Calculated properties

With WC, we obtain for Al5Ni2RhCo2 (space group #99) (remark: doubtful) a mean density of states in a window of roughly ±0.2 eV centred on EF of 0.468 states/eV per atom, a spin polarisation in the vicinity of the Fermi level of 8.08 % and a largest local magnetic moment (spin contribution) of 0.462 Bohr magnetons.
With LAK, we obtain for Al3In3P5Sb (space group #156) a median photon energy of the optical transitions of 4.908 eV.
Calculations on Sn2PSe2 (space group R-3m) with rev-vdW-DF2 yield a volume per atom of 24.6 Å³/atom.
With WC, we obtain for SnPtBa (space group #198) (remark: doubtful: it includes the strain energy of another functional's geometry) a formation energy from the elements of -0.85 eV/atom.
Calculations on GaCo2Sc3 (space group #123) (spins antiparallel between neighbouring (110) planes) with PBEsol yield a theoretical density of 5.665 g/cm3 and a nearest-neighbor distance averaged over all atoms of 2.696 angstrom.
Calculations on SnSiC3 (space group #160) with SevenNet-0 (machine-learned potential) (remark: doubtful: it includes the strain energy of another functional's geometry) yield a formation energy from the elements of 1.01 eV/atom.
With r2SCAN, we obtain for PtLa4O8 (space group #65) (same cell size and shape as La4NiO8) a nearest-neighbor distance averaged over all atoms of 2.140 angstrom and an average distance from the Pt site to its 6 nearest neighbors of 1.997 angstrom.
With r2SCAN, we obtain for NbGd3O7 (space group #20) ([010]–[100] shear strain: +1.5%) a largest local magnetic moment (spin contribution) of 6.750 Bohr magnetons.
Calculations on W2ZrNbC4 (space group #74) (Imma configuration, 46% heteroatomic pairs) with PBEsol yield a volume per atom of 10.9 Å³/atom.
With PBEsol, we obtain for Sr3GeS (space group #221) (same cell size and shape as Sr3SnS) a calculated E_gap of 0.00 eV.
With LDA, we obtain for C28H22O2S4 (space group #14) a direction-averaged hole mass mh (harmonic mean) of 1.649 m_0.
With PET-OMat-S (machine-learned potential), we obtain for Ta2GaGe (space group P63/mmc) (remark: without LO-TO splitting) a highest-frequency Γ mode without LO–TO splitting of 272 1/cm.